Simulation summary

With optB88-vdW//rev-vdW-DF2, we obtain for the reaction CH₃* + O* → CH₂* + OH* on the Ru(0001) surface (remark: not checked against measurements) a reaction energy (each species adsorbed separately) of 0.57 eV.
With r2SCAN+rVV10//rev-vdW-DF2, we obtain for the reaction NH₃* + Br* → NH₂* + HBr* on the Mo(111) surface (remark: not checked against measurements) a reaction energy (each species adsorbed separately) of 1.98 eV.